Calculated properties

BLYP gives CsYMnCl6 (P-31c) (remark: doubtful: it includes the strain energy of another functional's geometry) a formation energy of -2.12 eV/atom.